First-principles data

DFT-PBE predicts that the (100) surface of NiZnAs2Te2 (Pmn21) (4.3 Å film) has an electron affinity χ of 4.40 eV.